Task: estimate the r2SCAN result for Co21B6Sb2 (space group Fm-3m).
Answer: net magnetization 0.86 μB/atom

Task: estimate the r2SCAN result for ScV2Pd9 (space group P4/mmm).
Answer: net magnetization 0.00 μB/atom

Task: estimate the r2SCAN+U+rVV10 result for monoclinic Sn₂CrF₆ (space group C2/c).
Answer: net magnetization 0.44 μB/atom

Q: What does r2SCAN+rVV10 give for monoclinic NbCs₂Cl₄F₂ (space group C2/m)?
A: The net magnetization is 0.00 μB/atom.

Q: What does r2SCAN+rVV10 give for Tl3Cr2NpSe6 (space group C2/m)?
A: The net magnetization is 0.83 μB/atom.

Task: estimate the r2SCAN result for tetragonal PtRhMnHf (space group I4̄m2).
Answer: net magnetization 1.19 μB/atom

Task: estimate the r2SCAN result for rhombohedral NbLa₂CaO₆ (space group R3̄).
Answer: net magnetization 0.10 μB/atom

Q: What does r2SCAN give for orthorhombic Pt₂MnCr (space group Pmmm)?
A: The net magnetization is 0.00 μB/atom.

Task: estimate the r2SCAN result for LaCeCuS4 (space group P21/m).
Answer: net magnetization 0.12 μB/atom

Task: estimate the r2SCAN result for ScFe4Ga8 (space group I4/mmm).
Answer: net magnetization 0.63 μB/atom

Task: estimate the r2SCAN result for CuAuO2 (space group R-3m).
Answer: net magnetization 0.00 μB/atom

Task: estimate the r2SCAN result for tetragonal Pd₃CoTi₈ (space group P4/mmm).
Answer: net magnetization 0.00 μB/atom